| crystal | symmetry | case | method | near-Fermi-level density of states (DOS, window half-width ≈ 0.2 eV) [states/eV per atom] |
|---|---|---|---|---|
| (11$\bar{2}$0)-oriented WTi$_2$SiC$_4$ surface | P3m1 | t$_{film}$ = 8.1 Å | r²SCAN | 0.388 |